| Compound | Symmetry | Case | Theory | Remark | Result |
|---|---|---|---|---|---|
| amorphous InGaZnO₄ (a-InGaZnO₄) | - | O atom (of a hydroxyl; neighbours Zn at 1.91 Å (which has 4 O), Ga at 2.13 Å (5 O), In at 2.31 Å (6 O); H at 0.979 Å; 0.98 Å from the defect) at interstitial H (charge +1; as a hydroxyl; nearest metals Zn at 2.2 Å, In at 2.5 Å, In at 2.6 Å, Ga at 2.6 Å and In at 2.7 Å) | LAK ΔSCF on r2SCAN geometries | a learned potential made the glass; without the cell's charged background, about 0.2 eV higher per unit of positive charge | ΔBE(O 1s) relative to the O mean in the defect-free film 2.10 eV |
| amorphous In-Ga-Zn oxide (In:Ga:Zn = 1:1:4) | - | O atom (of a hydroxyl; neighbours Zn at 2.05 Å (which has 4 O), Zn at 2.05 Å (4 O), Zn at 2.15 Å (4 O); H at 0.987 Å; 0.99 Å from the defect) at interstitial H (charge +1; as a hydroxyl; nearest metals Zn at 2.5 Å, Zn at 2.5 Å, Zn at 2.6 Å, Zn at 2.7 Å and Ga at 3.2 Å) | HSE06 ΔSCF on r2SCAN geometries | a learned potential made the glass; without the cell's charged background, about 0.2 eV higher per unit of positive charge | ΔBE(O 1s) relative to the O mean in the defect-free film 1.69 eV |
| SiO2 on the polar faces of 4H-SiC (model 4) | - | O atom (bonded to 2 Si at 1.64 to 1.65 Å with an angle of 130°; 2.8 Å from the defect's centre; 0.8 Å into the amorphous SiO2 from the interface at the Si face (0001) of 4H-SiC) at a C dangling bond (backed by three C, a C on a Si site of the top layer) with added OH (charge 0; 0.2 Å into the amorphous SiO2 from the interface at the Si face (0001) of 4H-SiC) in a stack | HSE06 ΔSCF | atoms' shifts narrowly missed their lab check; one small model of the interface | O 1s CLS vs. the same atom with the defect absent 0.14 eV |
| 4H-silicon carbide | P6₃mc, hexagonal | O interstitial next to a Si-on-C antisite, 4H polytype, charge +2, on the C site with 4 Si at 1.88 to 1.90 Å, atom: O with 3 Si at 1.71 to 1.73 Å, part of the defect | PBEsol ΔSCF on r2SCAN geometries | such values missed their lab check | O 1s binding energy minus that of oxygen substituting for carbon in charge state +2 -0.71 eV |
| amorphous In-Ga oxide (In:Ga = 1:5) | - | O atom (neighbours Ga at 1.86 Å (which has 4 O), Ga at 1.88 Å (4 O), Ga at 1.96 Å (3 O); 2.9 Å from the defect) at an O vacancy (charge 0; the missing O was bonded to 3 Ga; nearest metals Ga at 1.4 Å, Ga at 1.5 Å, Ga at 2.3 Å, Ga at 2.7 Å and Ga at 3.4 Å) | LAK ΔSCF on r2SCAN geometries | not checked against measurements; a learned potential made the glass; includes a lasting rearrangement of the glass | ΔBE(O 1s) relative to the O mean in the defect-free film 0.66 eV |
| sapphire (alumina) | - | Mg-for-Al substitution next to a C-for-Al substitution, charge 0, atom: O with 1 C at 1.28 Å, 1 Mg at 2.04 Å and 1 Al at 2.22 Å, 1.3 Å from the defect | HSE06 ΔSCF on r2SCAN geometries | such values missed their lab check | O 1s core-electron binding energy shift (ΔCEBE) relative to the pristine lattice 2.22 eV |
| wurtzite zinc oxide | P6₃mc, hexagonal | P-for-O substitution, charge -1, atom: O with 4 Zn at 1.95 to 2.00 Å, 3.4 Å from the defect | HSE06 ΔSCF on r2SCAN geometries | such values missed their lab check | O 1s core-electron binding energy shift (ΔCEBE) relative to the pristine lattice -0.61 eV |
| bare Co(0001) surface | - | O atom (in CH3O2S; bonded to S, and to Co of the surface) of reacted MeSO3H (split into CH3O2S (on Co) and OH (on Co)), 1.19 nm⁻² coverage | r2SCAN ΔSCF on r2SCAN+rVV10 geometries | not checked against measurements; other products may be lower | core-level O 1s binding-energy shift (relative to O bonded to S in gaseous MeSO3H, after adding the adsorbate-free surface's work function) -2.52 eV; initial-state part of the O 1s shift (relative to O bonded to S in gaseous MeSO3H, after adding the adsorbate-free surface's work function) 0.90 eV; final-state (screening) part of the O 1s shift (relative to O bonded to S in gaseous MeSO3H, after adding the adsorbate-free surface's work function) -3.42 eV |
| HfO₂ on (110)-oriented GaAs | - | O atom (bonded to 3 Hf at 2.03 to 2.15 Å; 4.9 Å into the amorphous HfO2 from the interface) in a stack | PBEsol ΔSCF on HSE06 geometries | atoms' shifts narrowly missed their lab check; one small model of the interface | oxygen 1s binding energy minus its average over the interior of the amorphous HfO₂ layer -0.33 eV; initial-state contribution to the O 1s core-level shift relative to the mean line inside the amorphous HfO₂ -0.37 eV; final-state contribution to the O 1s core-level shift relative to the mean line inside the amorphous HfO₂ 0.04 eV |
| α-cristobalite SiO2(101) with 4.9 single silanols per nm² | - | O atom (in C6H20Hf2N3O3; bonded to 2 Hf) of the adsorbed product of the step Hf-O-H* + Hf(NMe2)4 → Hf-O-Hf(NMe2)3* + HNMe2 (earlier: HfCl4 binds at O-H and loses Cl as HCl, then H2O replaces the grafted group's Cl with OH, releasing HCl (three times)), coverage 0.61 per nm² | r2SCAN ΔSCF on r2SCAN+rVV10 geometries | not checked against measurements; the product may have lower forms | O 1s core-level shift with respect to O bound to 2 H atoms in gaseous H₂O -4.38 eV; initial-state O 1s chemical shift referenced to O bonded to 2 H atoms in the free H₂O molecule -0.69 eV; final-state contribution to the O 1s core-level shift relative to O bonded to 2 H in gas-phase H₂O -3.69 eV |
| O/TiN(111) (1 ML in bulk-continuation N sites, 1/3 of the O present as OH) | - | O atom (in O2; bonded to O, and to Ti of the surface; one of 2 alike) of reacted O3 (split into O (on Ti) and O2 (on Ti)), 1.08 nm⁻² coverage | r2SCAN ΔSCF on r2SCAN+rVV10 geometries | not checked against measurements; an idealized termination; other products may be lower | O 1s core-level shift vs. O-bonded O in gaseous O₃ (adsorbate-free surface work function added to the binding energy) -6.79 eV; ΔBE_initial(O 1s) vs O bonded to O in gas-phase O₃ (adsorbate-free surface WF added) -2.99 eV; O 1s binding-energy shift due to final-state effects (relative to O bonded to O in O₃ gas, with the adsorbate-free surface's work function added) -3.80 eV |
| bare hexagonal La2O3(0001) | - | surface O atom (bonded to 6 La; 2.0 Å below the adsorbate-free surface's top heavy atom) beside the adsorbed product of the step MoO2Cl2 → MoO2Cl* + Cl*, coverage 0.83 per nm² | HSE06 ΔSCF on r2SCAN+rVV10 geometries | its lab check passed, but had no case like this; the substrate's O line converged slowly; the product may have lower forms; a little less sure, as it converged slowly | O 1s core-level shift with respect to the substrate line -0.36 eV |
| beta-Ga2O3 | C2/m | vacancy of Ga next to interstitial H, charge -2, on the Ga site with 4 O at 1.84 to 1.87 Å, the Ga site with 4 O at 1.84 to 1.87 Å and the Ga site with 4 O at 1.84 to 1.87 Å, atom: O with 3 Ga at 1.89 to 1.94 Å, 2.0 Å from the defect | PBEsol ΔSCF on r2SCAN geometries | such values missed their lab check | ΔE_B(O 1s) relative to the same site in the perfect lattice -1.75 eV; O 1s core-level binding energy shift relative to the average over O sites in the perfect crystal -1.64 eV |
| β-phase Ga₂O₃(2̄01) with an amorphous Al₂O₃ overlayer | - | O atom (bonded to 3 Al at 1.76 to 1.93 Å; 5.0 Å into the amorphous Al2O3 from the interface) in a stack | PBEsol ΔSCF on HSE06 geometries | atoms' shifts narrowly missed their lab check; one small model of the interface; the glass has partly ordered; includes this model's interface dipole | O 1s XPS chemical shift from the mean line in the interior of the β-Ga₂O₃ layer 0.10 eV; initial-state part of the O 1s shift (relative to the mean line inside the β-Ga2O3) -0.86 eV; final-state (screening) part of the O 1s shift (relative to the mean line inside the β-Ga2O3) 0.96 eV |
| amorphous In-Ga-Zn oxide (In:Ga:Zn = 4:1:1) | - | O atom (neighbours Ga at 2.05 Å (which has 5 O), In at 2.11 Å (5 O), In at 2.24 Å (6 O), In at 2.29 Å (6 O)), defect-free, quenched sample 1 | r2SCAN ΔSCF | not checked against measurements; a learned potential made the glass | ΔBE(O 1s) relative to the O mean in the defect-free film 0.08 eV |
| a-Al₂O₃/a-InGaZnO₄ stack | - | O atom (bonded to 1 Al at 1.75 Å, 1 Zn at 1.93 Å and 1 In at 2.05 Å; 0.2 Å into the amorphous InGaZnO4 from the interface) in a stack | PBEsol ΔSCF on HSE06 geometries | atoms' shifts narrowly missed their lab check; one small model of the interface | oxygen 1s binding energy minus its average over the interior of the amorphous InGaZnO₄ layer 0.72 eV; initial-state contribution to the O 1s core-level shift relative to the mean line inside the amorphous InGaZnO₄ 0.05 eV; final-state contribution to the O 1s core-level shift relative to the mean line inside the amorphous InGaZnO₄ 0.67 eV |